First-principles data

single Rh atom adsorbed on Cu(100) by r²SCAN+rVV10 (remark: this method missed its lab check on metal adatoms) -> adatom adsorption energy, E$_{ads}$ = E(slab+atom) − E(slab) − E(atom) -4.096 eV
single Co adatom on one layer of pseudomorphic Al on Ru(0001) by RPBE (remark: the same calculation in r2SCAN+rVV10 missed its lab check on metal adatoms; functionals disagree on its spin; the added element's arrangement is assumed) -> adatom adsorption energy, E$_{ads}$ = E(slab+atom) − E(slab) − E(atom) -3.254 eV